First-principles data

The Se_Cl defect (site 1 of 2) in Na₄Cl₃Br (Immm) (doped with 16.7% selenium and biaxially strained by -0.75% in the (100) plane) was studied in PBE, where its net spin magnetisation per cell equals 1 μ_B and its maximum atom-resolved spin moment equals 0.340 μ_B.
The Sn_Ga defect (4-fold site) in monoclinic Ga₂O₃ (doped with 12.5% tin) was studied in LDA (remark: doubtful), where its net spin magnetisation per cell equals 0.252 μ_B and its maximum atom-resolved spin moment equals 0.155 μ_B.
The neutral Vac_Al defect (site 2 of 3) in InAl₅N₆ (indium aluminum nitride) (R3) (calculated in a cell of 24 atoms) was studied in PBEsol, where its net spin magnetisation per cell equals 3 μ_B and its maximum atom-resolved spin moment equals 0.277 μ_B.
Within PBEsol, the P_C defect (site 3 of 10) in TiSiC₂ (Cm) (1 out of 20) is found to have a net spin magnetisation per cell of 0.995 μ_B and a maximum atom-resolved spin moment of 0.186 μ_B.